When (111) cleavage with Au replacing Rh atoms at the fracture plane in Rh (Fm-3m) (Au areal density 4.0 nm⁻², i.e. 1 per 4 in-plane primitive cells, uncharged cell, interlayer spacing 2.19 Å at the cut) is calculated with DFT-r2SCAN (remark: r2SCAN probably overstates the clean faces' magnetism), the rigid decohesion energy at an opening of 0.25 Å is 0.391 J m⁻², the rigid decohesion energy at an opening of 0.45 Å is 0.965 J m⁻², the rigid decohesion energy at an opening of 0.65 Å is 1.551 J m⁻², the rigid decohesion energy at an opening of 0.9 Å is 2.186 J m⁻², the rigid decohesion energy at an opening of 1.4 Å is 3.061 J m⁻² and the rigid decohesion energy at an opening of 2.2 Å is 3.678 J m⁻². We ran DFT-r2SCAN on cleavage along a (111) plane decorated with B interstitials in Ir (Fm-3m) (B areal density 3.91 nm⁻², i.e. 1 per 4 in-plane primitive cells, uncharged cell, interlayer spacing 2.22 Å at the cut) and found that its rigid decohesion energy at an opening of 0.25 Å is 0.469 J m⁻², its rigid decohesion energy at an opening of 0.45 Å is 1.150 J m⁻², its rigid decohesion energy at an opening of 0.65 Å is 1.855 J m⁻², its rigid decohesion energy at an opening of 0.9 Å is 2.621 J m⁻², its rigid decohesion energy at an opening of 1.4 Å is 3.622 J m⁻² and its rigid decohesion energy at an opening of 2.2 Å is 4.255 J m⁻².